DFT results

Calculations on Ir₂MoGa (#123) with r2SCAN yield a shear modulus of 139 GPa, a Young's modulus of 358 GPa, a Poisson ratio of 0.29, a density of 16 g/cm³, a hydrostatic bulk modulus of 286 GPa and a universal anisotropy index of 0.41.